Simulation summary

NaTlSe$_{2}$ (R3m) / DFT (PBEsol) / G$_{H}$ 13.77 GPa / modulus of elasticity (Hill average) 36.75 GPa / stiffness matrix element C11 61.28 GPa / stiffness matrix element C12 36.17 GPa / stiffness matrix element C13 18.32 GPa / stiffness matrix element C33 65.58 GPa
Ca3In6Bi2Sb (C2/m) / PET-OMat-S (machine-learned potential) / G$_{H}$ 9.94 GPa / modulus of elasticity (Hill average) 27.22 GPa / highest phonon frequency at q = 0 for the cell used in the calculation 164.7 cm⁻¹ / ΔE$_{mix}$ vs. P4/mmm CaIn$_{2}$Bi and P4/mmm CaIn$_{2}$Sb -0.138 meV per atom / Poisson's ratio (Voigt–Reuss–Hill average) 0.370 / aggregate compressional wave velocity V$_{P}$ 2.713 km s⁻¹
MnIr$_{2}$Al$_{3}$ (P4/mmm) / PET-OMat-S (machine-learned potential) / G$_{H}$ 101.1 GPa / modulus of elasticity (Hill average) 252.0 GPa / stiffness matrix element C11 327.8 GPa / stiffness matrix element C12 127.9 GPa / stiffness matrix element C13 114.0 GPa / stiffness matrix element C33 188.1 GPa
Li$_{3}$SbSeS$_{3}$ (Cm) / PET-OMat-S+D3(BJ) (machine-learned potential) / G$_{H}$ 13.79 GPa / modulus of elasticity (Hill average) 36.38 GPa / highest phonon frequency at q = 0 for the cell used in the calculation 416.1 cm⁻¹ / ΔE$_{mix}$ vs. I-42m Li$_{3}$SbS$_{4}$ and I-42m Li$_{3}$SbSe$_{4}$ 0.790 meV per atom / Poisson's ratio (Voigt–Reuss–Hill average) 0.319 / aggregate compressional wave velocity V$_{P}$ 4.119 km s⁻¹
OsGaTl (I4mm) / PET-OMat-S (machine-learned potential) / G$_{H}$ 39.14 GPa / modulus of elasticity (Hill average) 101.7 GPa / stiffness matrix element C11 163.2 GPa / stiffness matrix element C12 95.94 GPa / stiffness matrix element C13 37.06 GPa / stiffness matrix element C33 122.0 GPa
K$_{2}$GeH$_{6}$ (Fm-3m) / MACE-MPA-0 (machine-learned potential) / G$_{H}$ 5.69 GPa / modulus of elasticity (Hill average) 15.08 GPa / stiffness matrix element C11 22.79 GPa / stiffness matrix element C12 10.22 GPa / stiffness matrix element C44 5.32 GPa / Poisson's ratio (Voigt–Reuss–Hill average) 0.326
Si$_{7}$Sn (I-42m) / PET-OMAD-S (machine-learned potential) / G$_{H}$ 42.39 GPa / modulus of elasticity (Hill average) 108.0 GPa / stiffness matrix element C11 120.1 GPa / stiffness matrix element C12 58.77 GPa / stiffness matrix element C13 59.58 GPa / stiffness matrix element C33 118.7 GPa
Zr$_{2}$Rh$_{3}$Si (R-3m) / PET-OMat-S (machine-learned potential) / G$_{H}$ 76.74 GPa / modulus of elasticity (Hill average) 201.2 GPa / stiffness matrix element C11 314.1 GPa / stiffness matrix element C12 95.02 GPa / stiffness matrix element C13 111.9 GPa / stiffness matrix element C33 335.2 GPa
YAg$_{2}$Si$_{2}$ (I4/mmm) / PET-OMat-S (machine-learned potential) / G$_{H}$ 48.57 GPa / modulus of elasticity (Hill average) 125.0 GPa / stiffness matrix element C11 150.1 GPa / stiffness matrix element C12 64.41 GPa / stiffness matrix element C13 72.31 GPa / stiffness matrix element C33 163.0 GPa
HfSeH$_{2}$ (R3m) / DFT (PBEsol) / G$_{H}$ 76.63 GPa / modulus of elasticity (Hill average) 188.2 GPa / stiffness matrix element C11 244.5 GPa / stiffness matrix element C12 66.98 GPa / stiffness matrix element C13 39.16 GPa / stiffness matrix element C33 258.9 GPa
IrB2 (Pmmn) / PET-OMAD-S (machine-learned potential) / G$_{H}$ 104.2 GPa / modulus of elasticity (Hill average) 279.5 GPa / Poisson's ratio (Voigt–Reuss–Hill average) 0.340 / aggregate compressional wave velocity V$_{P}$ 5.832 km s⁻¹ / polycrystalline shear wave velocity 2.869 km s⁻¹ / θ$_{D}$ from elastic constants 455.3 K
Sr$_{2}$PdAg (P4/mmm) / PET-OMAD-S (machine-learned potential) / G$_{H}$ 19.27 GPa / modulus of elasticity (Hill average) 49.64 GPa / stiffness matrix element C11 65.46 GPa / stiffness matrix element C12 26.43 GPa / stiffness matrix element C13 26.02 GPa / stiffness matrix element C33 63.62 GPa
NaSrTlCl$_{6}$ (P312) / MACE-MPA-0 (machine-learned potential) / G$_{H}$ 4.52 GPa / modulus of elasticity (Hill average) 12.28 GPa / stiffness matrix element C11 26.06 GPa / stiffness matrix element C12 13.07 GPa / stiffness matrix element C13 7.92 GPa / stiffness matrix element C33 20.73 GPa
Ba$_{2}$Nb$_{2}$O$_{7}$ (C2/m) / SevenNet-l3i5 (machine-learned potential) / G$_{H}$ 15.96 GPa / modulus of elasticity (Hill average) 43.35 GPa / Poisson's ratio (Voigt–Reuss–Hill average) 0.358 / aggregate compressional wave velocity V$_{P}$ 4.216 km s⁻¹ / polycrystalline shear wave velocity 1.982 km s⁻¹ / θ$_{D}$ from elastic constants 239.7 K
SrLiCu$_{2}$ (R-3m) / MACE-MPA-0 (machine-learned potential) / G$_{H}$ 17.08 GPa / modulus of elasticity (Hill average) 43.33 GPa / stiffness matrix element C11 65.48 GPa / stiffness matrix element C12 24.91 GPa / stiffness matrix element C13 11.97 GPa / stiffness matrix element C33 55.64 GPa
V$_{5}$Ir (Cmmm) / MACE-MPA-0 (machine-learned potential) / G$_{H}$ 75.57 GPa / modulus of elasticity (Hill average) 203.4 GPa / Poisson's ratio (Voigt–Reuss–Hill average) 0.345 / aggregate compressional wave velocity V$_{P}$ 5.923 km s⁻¹ / polycrystalline shear wave velocity 2.878 km s⁻¹ / θ$_{D}$ from elastic constants 403.8 K